We ran SevenNet-l3i5 (machine-learned potential) on Li substituting for Si in beta-Si3N4 (space group P63/m) (1 in 18) and found that its substitution energy is 6.8 eV.